We ran GGA-PBEsol on Li<sub>6</sub>S<sub>5</sub>Sb<sub>2</sub>Se in P1, #1 and found that its formation energy per atom is -0.92 eV per atom.
We ran GGA-PBEsol on a 2D sheet of HfSeTe in P3m1, #156 (1 monolayer) and found that its work function is 4.86 eV.
We ran r2SCAN0 on ordered In<sub>0.625</sub>Al<sub>0.375</sub>Te in C2, #5 and found that its calculated band gap is 1.16 eV.
When the (110) AsGa<sub>3</sub>Sb<sub>2</sub> surface in Cmc2<sub>1</sub>, #36 (film 12.4 angstroms in thickness) is calculated with GGA-PBEsol, the EA is 3.92 eV.
We ran GGA-PBE on a P dopant on a Te site (PTe) in InTe in I4/mmm, #139 (+1% equibiaxial strain parallel to (001), P doping level 12.5%) and found that its DOS within ~0.4 eV of E<sub>F</sub> is 0.355 states/eV per atom.
When GeSiAs2O in Cc is calculated with PBE+D3(BJ), the m<sub>e</sub>* is 0.35 mₑ.
When a neutral Si-site vacancy (VSi) (site 9 of 11) in Si<sub>11</sub>Sn in Cm, #8 (Si-rich environment, 36 atoms per supercell) is calculated with GGA-PBEsol (remark: doubtful: it includes the strain energy of another functional's geometry), the ΔE<sub>f</sub> is 3.46 eV.
We ran GGA-PBEsol on the (110) CuNiS<sub>2</sub>Se<sub>2</sub> surface in P2/m, #10 (film 8.7 angstroms in thickness) and found that its work function is 4.97 eV.